[r2SCAN+rVV10] a free-standing (101) film of 4 cation layers cut from anatase (I41/amd) TiO2, 2×1 cell, with 2 HF taken up on each face per 39 Å² cell (remark: not checked against measurements; sensitive to the arrangement of H; the k-mesh can miss a band edge): electron affinity (EA) based on the bulk conduction band edge, averaged over the top and bottom surfaces = 5.30 eV